Task: estimate the r²SCAN+SOC result for PbC4NH5S2 (P-1).
Answer: spin-orbit-induced spin splitting in the valence band 0.00 meV, VB spin-splitting coefficient α 0.00 eV Å, conduction-band spin splitting 0.00 meV and conduction-band spin-splitting constant α 0.00 eV Å

Q: What does r²SCAN+SOC give for MoO(P2O7) (P21/c)?
A: The spin-orbit-induced spin splitting in the valence band is 0.00 meV, the VB spin-splitting coefficient α is 0.00 eV Å, the conduction-band spin splitting is 0.00 meV and the conduction-band spin-splitting constant α is 0.00 eV Å.

Q: What does r²SCAN+SOC give for PaOTeI (R3m)?
A: The spin-orbit-induced spin splitting in the valence band is 0.00 meV, the VB spin-splitting coefficient α is 0.06 eV Å and the conduction-band spin splitting is 37 meV.

Task: estimate the r²SCAN+SOC result for LiTlZrF6 (lithium thallium zirconium fluoride) (P-31c).
Answer: spin-orbit-induced spin splitting in the valence band 0.00 meV, VB spin-splitting coefficient α 0.00 eV Å, conduction-band spin splitting 0.00 meV and conduction-band spin-splitting constant α 0.00 eV Å

Task: estimate the r²SCAN+SOC result for hexagonal LiAl2(OH)6Cl.
Answer: spin-orbit-induced spin splitting in the valence band 0.00 meV, VB spin-splitting coefficient α 0.00 eV Å, conduction-band spin splitting 0.00 meV and conduction-band spin-splitting constant α 0.00 eV Å

Q: What does r²SCAN+SOC give for Ba5I2O12 (Pnma)?
A: The spin-orbit-induced spin splitting in the valence band is 0.00 meV, the VB spin-splitting coefficient α is 0.00 eV Å, the conduction-band spin splitting is 0.00 meV and the conduction-band spin-splitting constant α is 0.00 eV Å.

Q: What does r²SCAN+SOC give for Na4Ga3Ge3O12I (P-43n)?
A: The spin-orbit-induced spin splitting in the valence band is 0.00 meV and the conduction-band spin splitting is 0.00 meV.

Task: estimate the r²SCAN+SOC result for Rb4HfO4 (rubidium hafnium oxide) (P-1).
Answer: spin-orbit-induced spin splitting in the valence band 0.00 meV, VB spin-splitting coefficient α 0.00 eV Å, conduction-band spin splitting 0.00 meV and conduction-band spin-splitting constant α 0.00 eV Å

Q: What does r²SCAN+SOC give for Cs3HIF (P21/m)?
A: The spin-orbit-induced spin splitting in the valence band is 0.00 meV, the VB spin-splitting coefficient α is 0.00 eV Å, the conduction-band spin splitting is 0.00 meV and the conduction-band spin-splitting constant α is 0.00 eV Å.

Task: estimate the r²SCAN+SOC result for RbNaAg2Cl4 (I222).
Answer: spin-orbit-induced spin splitting in the valence band 0.00 meV, VB spin-splitting coefficient α 0.07 eV Å and conduction-band spin splitting 0.00 meV

Task: estimate the r²SCAN+SOC result for CaSb2H2F14 (P21/c).
Answer: spin-orbit-induced spin splitting in the valence band 0.00 meV, VB spin-splitting coefficient α 0.00 eV Å, conduction-band spin splitting 0.00 meV and conduction-band spin-splitting constant α 0.00 eV Å

Q: What does r²SCAN+SOC give for Cs2TlSbF6 (R3)?
A: The spin-orbit-induced spin splitting in the valence band is 10 meV, the VB spin-splitting coefficient α is 0.18 eV Å, the conduction-band spin splitting is 160 meV and the conduction-band spin-splitting constant α is 0.85 eV Å.

Task: estimate the r²SCAN+SOC result for RbTiSeS2 (P-1).
Answer: spin-orbit-induced spin splitting in the valence band 0.00 meV, VB spin-splitting coefficient α 0.00 eV Å, conduction-band spin splitting 0.00 meV and conduction-band spin-splitting constant α 0.00 eV Å

Task: estimate the r²SCAN+SOC result for Rb2LiPbBr5 (Cmc21).
Answer: spin-orbit-induced spin splitting in the valence band 19 meV, conduction-band spin splitting 6 meV and conduction-band spin-splitting constant α 0.12 eV Å

Q: What does r²SCAN+SOC give for K2BiHCl6 (P1)?
A: The spin-orbit-induced spin splitting in the valence band is 0.00 meV, the VB spin-splitting coefficient α is 0.09 eV Å, the conduction-band spin splitting is 220 meV and the conduction-band spin-splitting constant α is 0.75 eV Å.

Task: estimate the r²SCAN+SOC result for Rb2LiAl3H12 (rubidium lithium aluminum hydride) (R-3m).
Answer: spin-orbit-induced spin splitting in the valence band 0.00 meV, VB spin-splitting coefficient α 0.00 eV Å, conduction-band spin splitting 0.00 meV and conduction-band spin-splitting constant α 0.00 eV Å